Computed values

With r2SCAN, we obtain for In1 Ni4 Yb1 in F4̄3m a density of 10.34 g/cm³, an energy above competing phases of -25 meV/atom, a cohesive energy of 4.14 eV/atom and a states at Fermi level of 0.82 per eV per atom. Calculations on the Ni3 P3 Zr1 (109) surface in I4/mmm (no spin) with r2SCAN yield a work function of 4.6 eV. With r2SCAN, we obtain for Re5 W3 Zr4 in R3̄m a magnetic moment of 0.0 μB per atom. Calculations on Hf2Pt2N in P-3m1 with r2SCAN yield a density of 15.96 g/cm³, an energy above competing phases of 334 meV/atom, a cohesive energy of 6.91 eV/atom and a states at Fermi level of 0.51 per eV per atom.